Computed values

With AM05, we obtain for Ti4Ag3Au5 (Imm2) (remark: doubtful: it includes the strain energy of another functional's geometry) a ΔH_mix relative to TiAg2 (P4/nmm) and TiAu2 (P4/nmm) of -3.810 meV per atom.